Computed values

Q: What does r²SCAN give for Ti4Ag3 [I4/mmm]?
A: The number of electrons in occupied 3d states per Ti atom is 2.9, the centre of gravity of the occupied Ti 3d states with respect to the Fermi energy is -1.36 eV, the number of electrons in occupied 4d states per Ag atom is 9.8 and the centre of gravity of the occupied Ag 4d states with respect to the Fermi energy is -5.19 eV.

Task: estimate the r2SCAN+rVV10 result for orthorhombic Hg$_2$CsS$_2$Br [Pmmn].
Answer: number of electrons in occupied 5p states per Cs atom 6.0, occupied Cs 5p band center relative to the valence band maximum -7.42 eV, number of electrons in occupied 5d states per Hg atom 9.9, occupied Hg 5d band center relative to the valence band maximum -6.34 eV, number of electrons in occupied 3p states per S atom 4.9 and number of electrons in occupied 4p states per Br atom 5.8

Task: estimate the r²SCAN result for tetragonal Zn$_2$Pt$_2$Zr [I4/mmm].
Answer: number of electrons in occupied 4d states per Zr atom 2.9, centre of gravity of the occupied Zr 4d states with respect to the Fermi energy -3.15 eV, number of electrons in occupied 5d states per Pt atom 9.1, centre of gravity of the occupied Pt 5d states with respect to the Fermi energy -3.77 eV, number of electrons in occupied 3d states per Zn atom 10 and centre of gravity of the occupied Zn 3d states with respect to the Fermi energy -7.60 eV

Q: What does r²SCAN give for Ca2Ir4Ga3Sn [P-4m2]?
A: The number of electrons in occupied 5s states per Sn atom is 1.3, the centre of gravity of the occupied Sn 5s states with respect to the Fermi energy is -8.21 eV, the number of electrons in occupied 5p states per Sn atom is 2.6 and the centre of gravity of the occupied Sn 5p states with respect to the Fermi energy is -4.06 eV.

Task: estimate the r²SCAN result for In4Sn [C2/m].
Answer: number of electrons in occupied 5p states per Sn atom 2.3 and centre of gravity of the occupied Sn 5p states with respect to the Fermi energy -3.19 eV

Task: estimate the r²SCAN result for orthorhombic Ga$_4$CuNiMg$_2$ [Amm2].
Answer: number of electrons in occupied 3d states per Ni atom 9.0, centre of gravity of the occupied Ni 3d states with respect to the Fermi energy -2.07 eV, number of electrons in occupied 3d states per Cu atom 9.7, centre of gravity of the occupied Cu 3d states with respect to the Fermi energy -3.93 eV, number of electrons in occupied 4s states per Ga atom 1.2 and centre of gravity of the occupied Ga 4s states with respect to the Fermi energy -6.68 eV

Task: estimate the r²SCAN result for hexagonal Al$_3$Co [P6$_3$/mmc].
Answer: number of electrons in occupied 3d states per Co atom 8.1, centre of gravity of the occupied Co 3d states with respect to the Fermi energy -2.38 eV, number of electrons in occupied 3p states per Al atom 2.2 and centre of gravity of the occupied Al 3p states with respect to the Fermi energy -4.63 eV

Q: What does r2SCAN+rVV10 give for orthorhombic CuBaSb$_3$ [Cmcm]?
A: The number of electrons in occupied 5p states per Sb atom is 3.7 and the centre of gravity of the occupied Sb 5p states with respect to the Fermi energy is -3.04 eV.

Task: estimate the r²SCAN result for monoclinic ZrK$_2$Ge$_2$O$_6$ [C2/m].
Answer: number of electrons in occupied 3p states per K atom 6.0, occupied K 3p band center relative to the valence band maximum -12.44 eV, number of electrons in occupied 4d states per Zr atom 1.8, occupied Zr 4d band center relative to the valence band maximum -3.69 eV, number of electrons in occupied 4s states per Ge atom 0.7 and occupied Ge 4s band center relative to the valence band maximum -7.28 eV

Q: What does r²SCAN give for monoclinic GaPt$_8$Fe$_2$ [C2/m]?
A: The number of electrons in occupied 4p states per Ga atom is 2.3 and the centre of gravity of the occupied Ga 4p states with respect to the Fermi energy is -4.75 eV.

Task: estimate the r²SCAN result for La5Co2Pd [I4/mcm].
Answer: number of electrons in occupied 5d states per La atom 2.3, centre of gravity of the occupied La 5d states with respect to the Fermi energy -1.71 eV, number of electrons in occupied 4f states per La atom 0.2, centre of gravity of the occupied La 4f states with respect to the Fermi energy -1.28 eV, number of electrons in occupied 3d states per Co atom 7.9 and centre of gravity of the occupied Co 3d states with respect to the Fermi energy -1.58 eV

Q: What does r²SCAN give for orthorhombic InAu [Cmcm]?
A: The number of electrons in occupied 5d states per Au atom is 9.6, the centre of gravity of the occupied Au 5d states with respect to the Fermi energy is -4.90 eV, the number of electrons in occupied 5s states per In atom is 1.4, the centre of gravity of the occupied In 5s states with respect to the Fermi energy is -5.15 eV, the number of electrons in occupied 5p states per In atom is 2.0 and the centre of gravity of the occupied In 5p states with respect to the Fermi energy is -3.87 eV.

Q: What does r²SCAN give for Ti2Cu3 [P4/nmm]?
A: The number of electrons in occupied 3d states per Ti atom is 3.0, the centre of gravity of the occupied Ti 3d states with respect to the Fermi energy is -1.78 eV, the number of electrons in occupied 3d states per Cu atom is 9.7 and the centre of gravity of the occupied Cu 3d states with respect to the Fermi energy is -3.62 eV.

Task: estimate the r²SCAN result for orthorhombic ZrHf$_4$Sc$_3$ [Pmm2].
Answer: number of electrons in occupied 3d states per Sc atom 1.9, centre of gravity of the occupied Sc 3d states with respect to the Fermi energy -1.05 eV, number of electrons in occupied 5d states per Hf atom 3.0, centre of gravity of the occupied Hf 5d states with respect to the Fermi energy -1.27 eV, number of electrons in occupied 4d states per Zr atom 3.3 and centre of gravity of the occupied Zr 4d states with respect to the Fermi energy -1.31 eV

Task: estimate the r²SCAN result for trigonal AcTl$_3$As$_2$O$_6$ [P$\bar{3}$m1].
Answer: number of electrons in occupied 2p states per O atom 4.8 and occupied O 2p band center relative to the valence band maximum -2.77 eV

Task: estimate the r²SCAN result for LaGa(PO4)2 [P-3].
Answer: number of electrons in occupied 4p states per Ga atom 0.8, occupied Ga 4p band center relative to the valence band maximum -5.43 eV, number of electrons in occupied 3p states per P atom 1.0, occupied P 3p band center relative to the valence band maximum -4.84 eV, number of electrons in occupied 2p states per O atom 4.9 and occupied O 2p band center relative to the valence band maximum -2.53 eV